Simulation summary

| crystal | system | theory | remark | ⟨Z*aa⟩ of Ca [e] | average Born effective charge of Ca along the b axis [e] | ⟨Z*cc⟩ of Ca [e] | ⟨Z*aa⟩ of Sr [e] | average Born effective charge of Sr along the b axis [e] | ⟨Z*cc⟩ of Sr [e] |
|---|---|---|---|---|---|---|---|---|---|
| Sr/Hf co-doped CaTiO3 perovskite (6 Sr replacing Ca and 6 Hf replacing Ti per 8 f.u.) | SQS, no configurational averaging, zero stress, space group: P1, pseudocubic axes: a ≤ b ≤ c | PBEsol on r2SCAN+rVV10 geometries | not checked against measurements | 2.52 | 2.51 | 2.51 | 2.48 | 2.50 | 2.58 |